First-principles data

r²SCAN+rVV10 run on YbGePI in R3m, rhombohedral (remark: 4f levels left out) finished: mh* (harmonic average over directions) = 0.533 mₑ
BLYP run on YScAlN3 in Imm2 finished: mh* (harmonic average over directions) = 0.397 mₑ